Compound, Symmetry, Case, Method, Remark, ΔE_sub [eV]
CuCoGaO4, Imma, "Rh dopant on a Co site, 1 of 4 replaced", r2SCAN+rVV10, not the ground state; doubtful, 2.94
Zr2Ti3Ni2, C2/m, "Co dopant on a Ni site, 1 of 8 replaced", r2SCAN, -, 0.20